Compound	Space group	Theory	Volume [Å³/atom]
NaLiH2	P4/mmm	r2SCAN	11.3